| Compound | Case | Method | Remark | Dopant solution energy per Ca atom, rock-salt CaO consumed and monoclinic HfO2 released [eV per Ca] | Vacuum-level offset of the doped film minus that of the undoped film (dopant-side face relative to the opposite face) [eV] |
|---|---|---|---|---|---|
| T-phase (P42/nmc) Hf0.5Zr0.5O2 (101) film with 6 layers of metal ions and vacuum on both sides | Miller indices w.r.t. a = 3.6, b = 3.6, c = 5.2 Å, alternating Hf/Zr planes, clean, 1 V_O and 1 Ca_Hf per 45 Å², dopants in the outermost cation plane | LDA on r2SCAN+rVV10 geometries | not checked against measurements; the doped film is only metastable | -1.388 | -0.49 |